Simulation summary

Calculations on PdAs2O6 in #162 with r2SCAN yield a net spin moment of 0.0 μB per atom.
Calculations on baddeleyite-type NbON with r2SCAN yield a me* of 1.38 m_0.